First-principles data

Compound & Case & Method & Remark & q_min (lowest stable charge state) [e] \\
\hline
2H-tungsten disulfide & Ag_{W} center & DD-RSH-CAM & a lower state may be missing & -2 \\